Computed values

GaAgSe₂O₈ (#12) (-2% biaxial strain in the (001) plane) was studied in r2SCAN+D3(BJ)-ATM, where its computed band gap equals 2.1 eV.
Within PBEsol, AuGaSnS4 (I-4) (remark: without LO-TO splitting) is found to have a top optical phonon of 346 cm-1.